DFT results

cubic perovskite LaNiO₃
functional: DFT-HSE06
calculated single-spin-channel band gap: 3.64 eV

Fr₂GdF₆ (space group P6̄2m, hexagonal)
functional: DFT-HSE06
calculated single-spin-channel band gap: 8.52 eV